DFT results

When an Y-for-Hf substitution neighboring a N-for-O substitution in monoclinic HfO2 in P2_1/c (charge -1, spin 1/2, on the O site with 4 Hf at a mean 2.20 Å, about C1 symmetry, nucleus: Hf with 6 O at 2.06 to 2.24 Å and 1 N at 2.22 Å, 2.22 Å from the atom with the most spin) is calculated with r2SCAN on HSE06 geometries (remark: this charge is never the stable one), the spin-up minus spin-down electron count in the atom's Voronoi cell is -0.008 electrons.
When Be on Si's site next to Sc on Si's site in 4H-SiC in P63mc (4H polytype, charge -2, spin 1/2, on the hexagonal site of Si and the quasi-cubic site of Si, about Cs symmetry, nucleus: Si with 4 C at 1.83 to 1.90 Å, 1.83 Å from the atom with the most spin, mean of 2 alike) is calculated with PBEsol on HSE06 geometries, the spin-up minus spin-down electron count in the atom's Voronoi cell is 0.009 electrons.